Task: estimate the r²SCAN result for the NaInS2(10-14) surface (R-3m).
Answer: ionization potential 5.62 eV

Task: estimate the r²SCAN+rVV10 result for the Cd2MnTe3(11-20) surface (P3m1).
Answer: ionization potential 5.61 eV

Q: What does r²SCAN+rVV10 give for the ordered Mg0.8Zn0.2Se(11-20) surface (R3m)?
A: The ionization potential is 6.20 eV.

Task: estimate the r²SCAN result for the (001) surface of SrTeO4 (I41/a).
Answer: ionization potential 7.79 eV

Q: What does r²SCAN+rVV10 give for the ZnIn2SnP4(102) surface (I-42m)?
A: The ionization potential is 5.37 eV.

Task: estimate the r²SCAN result for the Al2GeTe(110) surface (I-42d).
Answer: ionization potential 5.04 eV

Task: estimate the r²SCAN+rVV10 result for the Ag2HgSnSe2S2(100) surface (C2).
Answer: ionization potential 5.39 eV

Q: What does r²SCAN give for the SrZrF6(110) surface (Cmme)?
A: The ionization potential is 8.96 eV.

Q: What does r²SCAN+U give for the MnSiF6(01-12) surface (R-3)?
A: The ionization potential is 8.36 eV.

Task: estimate the r²SCAN+rVV10 result for the K2Sn2S5(110) surface (C2/c).
Answer: ionization potential 5.39 eV

Q: What does r²SCAN+rVV10 give for the chalcopyrite LiAlTe2(110) surface?
A: The ionization potential is 5.95 eV.

Q: What does r²SCAN give for the (101) facet of cooperite (PtS)?
A: The ionization potential is 5.67 eV.

Q: What does r²SCAN+rVV10 give for the ZnInAsTe(11-20) surface (R3m)?
A: The ionization potential is 5.26 eV.

Task: estimate the r²SCAN result for the (100) surface of PdSe (P42/mbc).
Answer: ionization potential 5.60 eV

Q: What does r²SCAN+rVV10 give for the MgSb2Te4(0001) surface (R-3m)?
A: The ionization potential is 4.99 eV.

Q: What does r²SCAN+rVV10 give for the CuIn3P2S2(001) surface (P-4m2)?
A: The ionization potential is 6.29 eV.

Task: estimate the r²SCAN+U result for the monoclinic Gd2Mo3O12(010) surface.
Answer: ionization potential 7.95 eV

Task: estimate the r²SCAN result for the K2BaSb2O7(001) surface (I4/mmm).
Answer: ionization potential 4.61 eV

Q: What does r²SCAN give for the cristobalite-type BPO4(100) surface?
A: The ionization potential is 9.24 eV.

Q: What does r²SCAN+rVV10 give for the ordered Mg0.5Cd0.5Se(112) surface (P-4m2)?
A: The ionization potential is 6.29 eV.

Task: estimate the r²SCAN result for the Sr2Ru3O8(100) surface (C2/m).
Answer: ionization potential 1.72 eV

Q: What does r²SCAN give for the ordered Sn0.75Ge0.25(110) surface (P-4m2)?
A: The ionization potential is 4.66 eV.

Q: What does r²SCAN give for the Ga2SiSe(110) surface (I-42d)?
A: The ionization potential is 5.22 eV.

Q: What does r²SCAN give for the (012) surface of PbGaO(BO3) (Pnma)?
A: The ionization potential is 6.25 eV.

Task: estimate the r²SCAN+rVV10 result for the β-InSe(0001) surface.
Answer: ionization potential 5.94 eV

Q: What does r²SCAN give for the (001) surface of BaAg2SiS4 (I-42m)?
A: The ionization potential is 5.27 eV.

Q: What does r²SCAN give for the ordered Mg0.5Cd0.5O(10-14) surface (R-3m)?
A: The ionization potential is 5.13 eV.

Q: What does r²SCAN give for the (110) surface of Na4SnS4 (P-421c)?
A: The ionization potential is 5.07 eV.

Task: estimate the r²SCAN+rVV10 result for the AlPS4(001) surface (P-42c).
Answer: ionization potential 6.49 eV

Task: estimate the r²SCAN+rVV10 result for the ordered InSb0.5P0.5(110) surface (I-42d).
Answer: ionization potential 5.08 eV

Q: What does r²SCAN+rVV10 give for the rock-salt NaCl(100) surface (Fm-3m)?
A: The ionization potential is 7.01 eV.
In the lab, NaCl (Fm-3m) shows an ionisation energy of 9 eV.

Q: What does r²SCAN+rVV10 give for the chalcopyrite MgGeAs2(110) surface?
A: The ionization potential is 5.44 eV.